First-principles data

hydroxylated (111) surface of bixbyite-type In₂O₃, bearing 3.4 bridging OH groups per square nanometre, reaction O-Sn(tBu)(NMe2)2* + H2O → O-Sn(tBu)(NMe2)(OH)* + HNMe2 (co-reactant's ligand exchange; following O-H* + Sn(tBu)(NMe2)3 → O-Sn(tBu)(NMe2)2* + HNMe2; the grafted Sn is bonded to one O of the surface), 1.78 nm² surface cell
functional: RPBE//r2SCAN+rVV10
remark: r2SCAN+rVV10 missed its lab check on barriers; a higher saddle may lie on the way
activation barrier (from the adsorbed state): 0.86 eV
transition-state energy (relative to the separated reactants): 0.48 eV
reverse barrier (from the adsorbed products): 0.46 eV

H/Si₀.₅Ge₀.₅(100)-(2×1) at a coverage of one H on each dimer atom, etch step (*Si)SiH3 → *SiH + SiH2(g) (SiH2 leaving; once the site has reacted with 2 H2), reactive Si, pre-reaction bond lengths H 1.48, H 1.48, H 1.49, Si 2.35 Å, 1.48 Å and 2.35 Å bonds broken, 1.22 nm² supercell
functional: HSE06-D3(BJ)//r2SCAN+rVV10
remark: r2SCAN+rVV10 missed its lab check on barriers; one random arrangement of the alloy; the products lie above the transition state; the saddle covers only part of the step
activation barrier: 1.75 eV
overall barrier (largest rise from any state to a later one, desorption included): 2.85 eV